formula, space group, case, method, remark, result
Ca₂SiS₄, P2₁/m, -, DFT-HSE06, -, V/N 22.4 Å3/atom
Ti₄VSn₃, I4/mmm, -, DFT-r2SCAN, -, magnetic moment 0.02 μ_B/atom
C₁₂H₁₄Cl₄N₄O₂Pt, P1̄, at 6 GPa, DFT (LDA), doubtful, harmonic mean of the directional hole effective masses 4.553 mₑ
Sr₂CaRuO₆, I4/m, -2.4% biaxial strain in the (001) plane, DFT-HSE06, doubtful, theoretical band gap Eg 0.71 eV